[DFT-PBE] Ga4 Mg1 O8 Zn1 in F-43m: elastic Debye temperature = 562.3 K, hole mass (harmonic mean over directions) = 2.765 m_e
[DFT-PBE] Cr1 F4 Li1 in P2/m: theoretical band gap = 1.71 eV